Computed values

*SiBrI3 → *SiI3 + *Br on C54-TiSi2(111) (Si-terminated) was studied in harmonic transition-state theory on optB88-vdW//rev-vdW-DF2 (remark: the same calculation in rev-vdW-DF2 missed its lab check on barriers; only an estimate, as no saddle converged), where its log10 of the forward rate coefficient in s⁻¹ at 200 °C equals 10.2, its log10 of the forward rate coefficient in s⁻¹ at 300 °C equals 10.6, its log10 of the forward rate coefficient in s⁻¹ at 400 °C equals 10.9, its log10 of the backward rate constant in site⁻¹ s⁻¹ at 300 °C and unit coverages equals 1.0 and its reactive sticking coefficient at 300 °C (log10) equals -0.2. conversion of the ring species cyclo[C(CHCH)CCCHCHCH]* to cyclo[C(CHC)CCCHCHCH]* with release of H* onto Mo(321) was studied in harmonic transition-state theory on rev-vdW-DF2 (remark: this method missed its lab check on barriers), where its log10 of the forward rate coefficient in s⁻¹ at 200 °C equals 9.8, its log10 of the forward rate coefficient in s⁻¹ at 300 °C equals 10.4, its log10 of the forward rate coefficient in s⁻¹ at 400 °C equals 10.9 and its log10 of the backward rate constant in site⁻¹ s⁻¹ at 300 °C and unit coverages equals 5.2. Within harmonic transition-state theory on r²SCAN+rVV10//rev-vdW-DF2, the reaction Ta(Cp)* + H* → Ta* + CpH* on Si-terminated TaSi2(10-12) (remark: the same calculation in rev-vdW-DF2 missed its lab check on barriers; the saddle is only one stage's, and another may be higher; DFT didn't follow the whole path) is found to have a base-10 logarithm of the per-site forward rate constant in s⁻¹ at 200 °C and unit coverages of -33.6, a base-10 logarithm of the per-site forward rate constant in s⁻¹ at 300 °C and unit coverages of -25.6, a base-10 logarithm of the per-site forward rate constant in s⁻¹ at 400 °C and unit coverages of -20.0 and a log10 of the backward rate constant in site⁻¹ s⁻¹ at 300 °C and unit coverages of -1.4. the reaction Ti(CH3CH(CH2)CH3)CpCl2* + H* → TiCpCl2* + CH3CH(CH3)CH3* on Al-terminated Al3Ti(110) was studied in harmonic transition-state theory on optB88-vdW//rev-vdW-DF2 (remark: the same calculation in rev-vdW-DF2 missed its lab check on barriers), where its base-10 logarithm of the per-site forward rate constant in s⁻¹ at 200 °C and unit coverages equals 5.1, its base-10 logarithm of the per-site forward rate constant in s⁻¹ at 300 °C and unit coverages equals 6.5, its base-10 logarithm of the per-site forward rate constant in s⁻¹ at 400 °C and unit coverages equals 7.5 and its log10 of the backward rate constant in site⁻¹ s⁻¹ at 300 °C and unit coverages equals -5.8. Within harmonic transition-state theory on r²SCAN+rVV10//rev-vdW-DF2, the reaction CH3O* → CH3* + O* on W(110) (remark: the same calculation in rev-vdW-DF2 missed its lab check on barriers) is found to have a log10 of the forward rate coefficient in s⁻¹ at 200 °C of 1.5, a log10 of the forward rate coefficient in s⁻¹ at 300 °C of 3.6, a log10 of the forward rate coefficient in s⁻¹ at 400 °C of 5.2 and a log10 of the backward rate constant in site⁻¹ s⁻¹ at 300 °C and unit coverages of -13.5. Within harmonic transition-state theory on optB88-vdW//rev-vdW-DF2, the reaction Mo((CH3)3CN)N* → Mo((CH3)3CN)* + N* on Mo/N-terminated β-Mo2N(001) (remark: the same calculation in rev-vdW-DF2 missed its lab check on barriers; the program warned about an electronic state) is found to have a log10 of the forward rate coefficient in s⁻¹ at 200 °C of 1.9, a log10 of the forward rate coefficient in s⁻¹ at 300 °C of 3.9, a log10 of the forward rate coefficient in s⁻¹ at 400 °C of 5.3 and a log10 of the backward rate constant in site⁻¹ s⁻¹ at 300 °C and unit coverages of 6.5. Within harmonic transition-state theory on r²SCAN+rVV10//rev-vdW-DF2, the reaction SiH2N(C(CH3)(NCH3))(CH3)* → SiHN(C(CH3)(NCH3))(CH3)* + H* on Ir(111) (remark: the same calculation in rev-vdW-DF2 missed its lab check on barriers; the saddle is mainly another motion than the bond's breaking) is found to have a log10 of the forward rate coefficient in s⁻¹ at 200 °C of 13.0, a log10 of the forward rate coefficient in s⁻¹ at 300 °C of 13.0, a log10 of the forward rate coefficient in s⁻¹ at 400 °C of 13.0 and a log10 of the backward rate constant in site⁻¹ s⁻¹ at 300 °C and unit coverages of 3.6. the decomposition of surface-bound CH2CH to surface-bound CH2 and CH on silicon-terminated CoSi2(111) was studied in harmonic transition-state theory on optB88-vdW//rev-vdW-DF2 (remark: the same calculation in rev-vdW-DF2 missed its lab check on barriers), where its log10 of the forward rate coefficient in s⁻¹ at 200 °C equals -3.6, its log10 of the forward rate coefficient in s⁻¹ at 300 °C equals -0.7, its log10 of the forward rate coefficient in s⁻¹ at 400 °C equals 1.4 and its log10 of the backward rate constant in site⁻¹ s⁻¹ at 300 °C and unit coverages equals 7.1. the surface reaction Ru(CH3)Cl(CO)3_ads + H_ads → RuCl(CO)3_ads + CH4_ads on Al-terminated RuAl(100) was studied in harmonic transition-state theory on optB88-vdW//rev-vdW-DF2 (remark: the same calculation in rev-vdW-DF2 missed its lab check on barriers), where its base-10 logarithm of the per-site forward rate constant in s⁻¹ at 200 °C and unit coverages equals 1.5, its base-10 logarithm of the per-site forward rate constant in s⁻¹ at 300 °C and unit coverages equals 3.5, its base-10 logarithm of the per-site forward rate constant in s⁻¹ at 400 °C and unit coverages equals 4.9 and its log10 of the backward rate constant in site⁻¹ s⁻¹ at 300 °C and unit coverages equals -5.2. Within harmonic transition-state theory on r²SCAN+rVV10//rev-vdW-DF2, the reaction Ta(N(CH3)2)3(NH)* → Ta(N(CH3)2)2(NH)* + N(CH3)2* on N-terminated ε-TaN(10-11) (remark: the same calculation in rev-vdW-DF2 missed its lab check on barriers; no saddle was found on the path) is found to have a log10 of the forward rate coefficient in s⁻¹ at 200 °C of 8.9, a log10 of the forward rate coefficient in s⁻¹ at 300 °C of 9.9, a log10 of the forward rate coefficient in s⁻¹ at 400 °C of 10.6 and a log10 of the backward rate constant in site⁻¹ s⁻¹ at 300 °C and unit coverages of 0.0. Within harmonic transition-state theory on RPBE//rev-vdW-DF2, CI_ad → C_ad + I_ad on the (0001) surface of Ru (remark: no saddle was found on the path) is found to have a log10 of the forward rate coefficient in s⁻¹ at 200 °C of 13.0, a log10 of the forward rate coefficient in s⁻¹ at 300 °C of 13.0, a log10 of the forward rate coefficient in s⁻¹ at 400 °C of 13.1 and a log10 of the backward rate constant in site⁻¹ s⁻¹ at 300 °C and unit coverages of -1.3. CH3C(CH3)N* dissociation to CH3C(CH2)N* + H* on the CoSi(100) surface exposing both Co and Si was studied in harmonic transition-state theory on RPBE//rev-vdW-DF2, where its log10 of the forward rate coefficient in s⁻¹ at 200 °C equals -0.4, its log10 of the forward rate coefficient in s⁻¹ at 300 °C equals 1.7, its log10 of the forward rate coefficient in s⁻¹ at 400 °C equals 3.2 and its log10 of the backward rate constant in site⁻¹ s⁻¹ at 300 °C and unit coverages equals 8.6. Ti(NH)Cl2* dissociation to Ti(NH)Cl* + Cl* on the TiN(100) surface exposing both N and Ti was studied in harmonic transition-state theory on RPBE//rev-vdW-DF2, where its log10 of the forward rate coefficient in s⁻¹ at 200 °C equals 0.0, its log10 of the forward rate coefficient in s⁻¹ at 300 °C equals 2.3, its log10 of the forward rate coefficient in s⁻¹ at 400 °C equals 3.8 and its log10 of the backward rate constant in site⁻¹ s⁻¹ at 300 °C and unit coverages equals 9.2. Within harmonic transition-state theory on RPBE//rev-vdW-DF2, *CH2CHCH2 → *CH2CHCH + *H over Rh(211) is found to have a log10 of the forward rate coefficient in s⁻¹ at 200 °C of 4.6, a log10 of the forward rate coefficient in s⁻¹ at 300 °C of 5.9, a log10 of the forward rate coefficient in s⁻¹ at 400 °C of 6.9 and a log10 of the backward rate constant in site⁻¹ s⁻¹ at 300 °C and unit coverages of 10.3. Within harmonic transition-state theory on rev-vdW-DF2, the reaction SiBr3* → SiBr2* + Br* on Si-terminated NbSi2(10-12) (remark: this method missed its lab check on barriers; no saddle was found on the path) is found to have a log10 of the forward rate coefficient in s⁻¹ at 200 °C of 12.1, a log10 of the forward rate coefficient in s⁻¹ at 300 °C of 12.4, a log10 of the forward rate coefficient in s⁻¹ at 400 °C of 12.5 and a log10 of the backward rate constant in site⁻¹ s⁻¹ at 300 °C and unit coverages of 8.6. the elementary step CHNH* → CNH* + H* on Si-terminated MoSi2(10-11) (hexagonal phase) was studied in harmonic transition-state theory on rev-vdW-DF2 (remark: this method missed its lab check on barriers), where its log10 of the forward rate coefficient in s⁻¹ at 200 °C equals -0.6, its log10 of the forward rate coefficient in s⁻¹ at 300 °C equals 1.9, its log10 of the forward rate coefficient in s⁻¹ at 400 °C equals 3.6 and its log10 of the backward rate constant in site⁻¹ s⁻¹ at 300 °C and unit coverages equals 4.5.